DySe, (001)-oriented slab, about 12 Å thick, with Y for the outermost Dy by DFT-r2SCAN (remark: doubtful: the cells may be in different spin or electronic states, so their differences needn't come from the stated change) => density of states within about 0.2 eV of the Fermi level 1.764 states/eV per atom, spin polarisation near the Fermi level -74.60 %, largest spin moment on one atom 4.431 μB
Zn6GeO8 in Fm-3m by DFT-PBEsol => bulk modulus 165 GPa
tetragonal TiW2CrN2 in P4mm, No. 99, (110) slab, 6.3 Å film by GAM => density of states within about 0.2 eV of the Fermi level 0.641 states/eV per atom
rhombohedral YNiCuZn in R3m, No. 160, neutral Y on the Cu site (Y(Cu)), 32-atom cell by DFT-r2SCAN => density of states within about 0.4 eV of the Fermi level 0.600 states/eV per atom
monoclinic ordered Sn0.5Ge0.5S0.5Se1.5 in C2/m, No. 12, neutral Se on the Sn site (Se(Sn)), 24-atom cell by r2SCAN+D3(BJ) => mean outward shift of the defect site's first shell of neighbours -0.016 Å, largest shift of a host atom 0.077 Å
tetragonal Ta4CoP in P4/mcc, No. 124, neutral H interstitial (H(i)), 24-atom cell, from the pure elements by DFT-HSE06 (remark: doubtful: it includes the strain energy of another functional's geometry) => defect formation energy 0.06 eV
tetragonal Np2Ni2In in P4/mbm, No. 127, Ga-for-In substitution (Ga(In)), 1 in 6 by DFT-PBEsol (remark: not the ground state) => substitution energy -0.52 eV
Si7Ge4Sn3 in Cm, neutral Sn vacancy (next to 3 Si and 1 Sn), 42-atom cell, from the pure elements by DFT (LDA) (remark: doubtful: it includes the strain energy of another functional's geometry) => defect formation energy 2.75 eV
trigonal LaAgSeSO8 in P3m1, No. 156 by DFT-r2SCAN => density 4.264 g/cm³, mean distance to the nearest neighbour 1.717 Å, lattice constant a 5.356 Å, lattice constant c 7.615 Å, mean distance from S to its 4 nearest neighbours 1.480 Å, mean distance from Se to its 4 nearest neighbours 1.651 Å
monoclinic Ir2Rh3 in P2_1/m, No. 11, (010) slab, 3.8 Å film by TM => work function 5.38 eV
monoclinic ordered Cs0.4Li0.6Br in C2/m, No. 12, (010) slab, 8.7 Å film by PBEsol+D3(BJ) => computed smallest direct gap 4.227 eV
tetragonal CSi7 in P-4m2, No. 115 by SCAN => density of states within about 0.4 eV of the Fermi level 0.049 states/eV per atom
Ba4HfO6 in R-3c, La substituting for Ba (6-fold site), 1 in 16 by DFT-PBEsol (remark: doubtful) => net spin moment of the cell 1 μB
monoclinic ordered In2S1.5Se1.5 in C2, No. 5, (100) slab, 14.7 Å film by DFT-r2SCAN => computed band gap 0.85 eV
K4Ta3BiO12 in Im-3m, Mo substituting for Ta, 1 in 6 by BEEF-vdW => substitution energy 2.78 eV
orthorhombic La5Ru2Au in Fmmm, No. 69 by DFT (LDA) => density of states within about 0.4 eV of the Fermi level 0.938 states/eV per atom